DFT (r2SCAN) gives Ta at the Ca position in CaGaSiSr (Amm2, #38) (1 out of 7) a lattice parameter a of 4.121 Å, a b lattice parameter of 4.474 Å, a unit-cell edge length c of 11.54 Å, an average nearest-neighbor distance at the 7-coordinate dopant site of 2.896 Å and a lattice volume change on a per-atom basis of -2.549 %.

hybrid DFT (HSE06) gives Lu₂O₆ScY (R3, #146) a lattice parameter a of 5.597 Å and a unit-cell edge length c of 14.76 Å.

DFT (r2SCAN) gives Hg at the Au position in AuPt₃Si₄Sr₂ (P4̄m2, #115) (1 out of 4) a lattice parameter a of 4.343 Å, a unit-cell edge length c of 9.954 Å, an average nearest-neighbor distance at the 4-coordinate dopant site of 2.623 Å and a lattice volume change on a per-atom basis of 0.558 %.

DFT-PBEsol predicts that Co₂Ni₄Pd₅ (P2/m, #10) has a lattice parameter a of 6.591 Å, a b lattice parameter of 2.603 Å and a unit-cell edge length c of 8.137 Å.

DFT-PBEsol predicts that Ag₃AuSe₂ (R32, #155) has a lattice parameter a of 7.264 Å, a unit-cell edge length c of 8.392 Å, a mass density of 8.814 g/cc, an average nearest-neighbor distance of 2.624 Å and a shortest nearest-neighbor distance of 2.480 Å. Experiment gives Ag3AuSe2 (fischesserite, I4132) a density of 9.05 g/cm³ (calculated from X-ray cell).

DFT (r2SCAN) predicts that Nb₂Ru (P3̄m1, #164) has a lattice parameter a of 4.527 Å and a unit-cell edge length c of 5.531 Å.

r2SCAN+D3(BJ) predicts that GeS₂Se₂Sn (P3m1, #156) has a lattice parameter a of 3.626 Å and a unit-cell edge length c of 12.08 Å.

DFT-PBEsol predicts that a (100) surface slab of Ag₂GaY₈ (film thickness ~8 Å, plane indexed on the ordered lattice) has a lattice parameter a of 5.115 Å, a b lattice parameter of 6.834 Å, an average nearest-neighbor distance of 2.923 Å and a thickness excluding van der Waals radii of 6.191 Å.